[DFT (r2SCAN)] FeV8 (I4/mmm): unscreened plasma frequency = 5.30 eV, RMS Fermi velocity = 3.60 ×10⁵ m/s, product of resistivity and mean free path = 7.06 ×10⁻¹⁶ Ω m², lowest plasma frequency ωp = 4.63 eV, maximum plasma frequency = 6.43 eV, resistivity × MFP along the best axis = 4.50 ×10⁻¹⁶ Ω m²
[DFT (r2SCAN)] Zn2Ga12Al5 (C2/m): unscreened plasma frequency = 7.05 eV, RMS Fermi velocity = 9.85 ×10⁵ m/s, product of resistivity and mean free path = 10.3 ×10⁻¹⁶ Ω m², lowest plasma frequency ωp = 6.81 eV, maximum plasma frequency = 7.18 eV, resistivity × MFP along the best axis = 9.93 ×10⁻¹⁶ Ω m²
[DFT (r2SCAN)] Sc3AsSe2 (C2/m): unscreened plasma frequency = 4.06 eV, RMS Fermi velocity = 5.11 ×10⁵ m/s, product of resistivity and mean free path = 16.2 ×10⁻¹⁶ Ω m², lowest plasma frequency ωp = 3.73 eV, maximum plasma frequency = 4.23 eV, resistivity × MFP along the best axis = 15.0 ×10⁻¹⁶ Ω m²
[DFT (r2SCAN)] Pt4CaBa (F-43m): unscreened plasma frequency = 4.16 eV, RMS Fermi velocity = 4.12 ×10⁵ m/s, product of resistivity and mean free path = 13.3 ×10⁻¹⁶ Ω m²
[DFT (r2SCAN)] Zn2Ag5Sc (Amm2): unscreened plasma frequency = 4.03 eV, RMS Fermi velocity = 4.00 ×10⁵ m/s, product of resistivity and mean free path = 13.1 ×10⁻¹⁶ Ω m², lowest plasma frequency ωp = 3.97 eV, maximum plasma frequency = 4.09 eV, resistivity × MFP along the best axis = 12.1 ×10⁻¹⁶ Ω m²
[r²SCAN+rVV10] Bi4Sc2Ca3 (C2/m): unscreened plasma frequency = 0.78 eV, RMS Fermi velocity = 2.40 ×10⁵ m/s, product of resistivity and mean free path = 254 ×10⁻¹⁶ Ω m², lowest plasma frequency ωp = 0.62 eV, maximum plasma frequency = 0.96 eV, resistivity × MFP along the best axis = 178 ×10⁻¹⁶ Ω m²
[DFT (r2SCAN)] Ga2RhY6 (P-62m): unscreened plasma frequency = 1.60 eV, RMS Fermi velocity = 2.53 ×10⁵ m/s, product of resistivity and mean free path = 55.8 ×10⁻¹⁶ Ω m², lowest plasma frequency ωp = 1.44 eV, maximum plasma frequency = 1.89 eV, resistivity × MFP along the best axis = 38.3 ×10⁻¹⁶ Ω m²
[r²SCAN+U] UCe3O8 (R-3m): unscreened plasma frequency = 0.74 eV, RMS Fermi velocity = 0.81 ×10⁵ m/s, product of resistivity and mean free path = 75.1 ×10⁻¹⁶ Ω m², lowest plasma frequency ωp = 0.17 eV, maximum plasma frequency = 0.90 eV, resistivity × MFP along the best axis = 51.1 ×10⁻¹⁶ Ω m²
[DFT (r2SCAN)] TiPt12In3 (P4/mmm): unscreened plasma frequency = 3.41 eV, RMS Fermi velocity = 3.20 ×10⁵ m/s, product of resistivity and mean free path = 14.8 ×10⁻¹⁶ Ω m², lowest plasma frequency ωp = 2.89 eV, maximum plasma frequency = 3.64 eV, resistivity × MFP along the best axis = 13.1 ×10⁻¹⁶ Ω m²
[DFT (r2SCAN)] SnZnMg14 (Amm2): unscreened plasma frequency = 5.48 eV, RMS Fermi velocity = 8.27 ×10⁵ m/s, product of resistivity and mean free path = 14.2 ×10⁻¹⁶ Ω m², lowest plasma frequency ωp = 5.28 eV, maximum plasma frequency = 5.63 eV, resistivity × MFP along the best axis = 14.0 ×10⁻¹⁶ Ω m²
[DFT (r2SCAN)] InRh5YAs2 (P4/mmm): unscreened plasma frequency = 3.14 eV, RMS Fermi velocity = 3.32 ×10⁵ m/s, product of resistivity and mean free path = 18.3 ×10⁻¹⁶ Ω m², lowest plasma frequency ωp = 2.71 eV, maximum plasma frequency = 3.33 eV, resistivity × MFP along the best axis = 15.1 ×10⁻¹⁶ Ω m²
[DFT (r2SCAN)] Au2RuY5 (Pbam): unscreened plasma frequency = 2.08 eV, RMS Fermi velocity = 2.43 ×10⁵ m/s, product of resistivity and mean free path = 30.2 ×10⁻¹⁶ Ω m², lowest plasma frequency ωp = 1.69 eV, maximum plasma frequency = 2.58 eV, resistivity × MFP along the best axis = 21.9 ×10⁻¹⁶ Ω m²
[DFT (r2SCAN)] CoLa5Si2 (Pbam): unscreened plasma frequency = 2.04 eV, RMS Fermi velocity = 2.56 ×10⁵ m/s, product of resistivity and mean free path = 32.6 ×10⁻¹⁶ Ω m², lowest plasma frequency ωp = 1.80 eV, maximum plasma frequency = 2.37 eV, resistivity × MFP along the best axis = 25.8 ×10⁻¹⁶ Ω m²
[r²SCAN+rVV10] La2GeSe (C2/c): unscreened plasma frequency = 1.16 eV, RMS Fermi velocity = 2.95 ×10⁵ m/s, product of resistivity and mean free path = 117 ×10⁻¹⁶ Ω m², lowest plasma frequency ωp = 1.02 eV, maximum plasma frequency = 1.26 eV, resistivity × MFP along the best axis = 99.3 ×10⁻¹⁶ Ω m²
[DFT (r2SCAN)] Ru3W (I4/mmm): unscreened plasma frequency = 6.52 eV, RMS Fermi velocity = 5.51 ×10⁵ m/s, product of resistivity and mean free path = 6.83 ×10⁻¹⁶ Ω m², lowest plasma frequency ωp = 6.18 eV, maximum plasma frequency = 6.69 eV, resistivity × MFP along the best axis = 6.52 ×10⁻¹⁶ Ω m²
[r²SCAN+rVV10] UCe6S12 (R-3): unscreened plasma frequency = 0.10 eV, RMS Fermi velocity = 0.09 ×10⁵ m/s, product of resistivity and mean free path = 419 ×10⁻¹⁶ Ω m², lowest plasma frequency ωp = 0.10 eV, maximum plasma frequency = 0.11 eV, resistivity × MFP along the best axis = 394 ×10⁻¹⁶ Ω m²